Simulation summary

r²SCAN gives Dy2O4Sr (Pnma) (for T = 600 K) a median mean free path of heat-carrying phonons of 12 nm, a median speed of heat-carrying phonons of 2.6 km/s and a median heat-carrier lifetime of 3.8 ps.

HSE06 + SOC gives mobile holes (h⁺) in cubic antiperovskite AuK3O a thermoelectric power (TEP) at 600 K with doping of 1e+18 per cubic centimetre of 856 uV/K, a thermoelectric power (TEP) at 600 K with doping of 1e+19 per cubic centimetre of 657 uV/K, a thermoelectric power (TEP) at 600 K with doping of 1e+20 per cubic centimetre of 459 uV/K and a thermoelectric power (TEP) at 600 K with doping of 1e+21 per cubic centimetre of 261 uV/K.

r2SCAN + SOC gives electrons in Cu2CdSnTe3Se (Cm) (remark: The undoped crystal's own electrons and holes change the coefficient by 10 μV/K or more up to 10¹⁹ per cm³ at 300 K, up to 10¹⁹ at 600 K and up to 10²⁰ at 900 K, and the second set's often at heavier doping and lower temperature too. Those values hang on the gap, and on giving electrons and holes the same relaxation time. r2SCAN usually makes a gap too narrow. HSE06 gives these bands a gap of 0.51 eV) a maximum power factor per unit relaxation time (PF/τ) at 300 K of 2.6 ×10¹⁰ W/(m K² s), a maximum power factor per unit relaxation time (PF/τ) at 600 K of 8.9 ×10¹⁰ W/(m K² s) and a maximum power factor per unit relaxation time (PF/τ) at 900 K of 16 ×10¹⁰ W/(m K² s).

r²SCAN gives aragonite-type BO3Pr an ε(0) of 13.

HSE06 + SOC gives InSbSe4 (P2/m) an intrinsic thermopower along the third most conductive direction at 300 K of -192 uV/K, an intrinsic thermopower along the third most conductive direction at 600 K of -54 uV/K and an intrinsic thermopower along the third most conductive direction at 900 K of -15 uV/K.

HSE gives AsOYZn (P4/nmm) a clamped-ion dielectric permittivity ε(∞) of 8.50, a refractive index of 2.92, a refractive index anisotropy (Δn) of 0.440, a sub-gap reflectivity R of 0.239 and an electronic polarizability of 11.7 Å³ per formula unit.

r²SCAN gives O4PbZr (I4_1md) (remark: signs depend on the cell's orientation) a piezo coefficient d15 of -2.0 pC/N, a piezo coefficient d31 of 0.7 pC/N and a piezo coefficient d33 of -1.7 pC/N.

r²SCAN gives Ag2Al2SSe3 (C2) a max. e31,f (clamped film) of 0.40 C/m² and a maximum piezoelectric energy-harvesting figure of merit (FOM) of 2.1 GPa.

r2SCAN+rVV10 gives HfSe6Zr2 (P-3m1) a r.m.s. amplitude of thermal vibration of Hf along the c-axis at T = 298 K of 0.108 Å, an rms vibrational amplitude of hafnium in a direction perpendicular to c at 298 K of 0.079 Å, a r.m.s. amplitude of thermal vibration of Zr along the c-axis at T = 298 K of 0.114 Å, an rms vibrational amplitude of zirconium in a direction perpendicular to c at 298 K of 0.081 Å, a r.m.s. amplitude of thermal vibration of Se along the c-axis at T = 298 K of 0.087 Å and an rms vibrational amplitude of selenium in a direction perpendicular to c at 298 K of 0.083 Å.

r²SCAN predicts that Ba2NdNbO6 (Fm-3m) (remark: has imaginary modes; without LO-TO splitting) has a highest phonon wavenumber at q = 0 (without LO–TO splitting) of 814 cm-1.

r2SCAN+rVV10 predicts that PtSe2 (R-3m) has a heat of formation of -0.4 eV atom⁻¹.

HSE06 + SOC predicts that mobile holes (h⁺) in B4H20MgN4Na2 (I4_1/a) (remark: The holes are so heavy that they may hop rather than move in bands, which the calculation assumes) has a thermoelectric power (TEP) at 600 K with doping of 1e+18 per cubic centimetre of 812 uV/K, a thermoelectric power (TEP) at 600 K with doping of 1e+19 per cubic centimetre of 614 uV/K, a thermoelectric power (TEP) at 600 K with doping of 1e+20 per cubic centimetre of 415 uV/K and a thermoelectric power (TEP) at 600 K with doping of 1e+21 per cubic centimetre of 216 uV/K.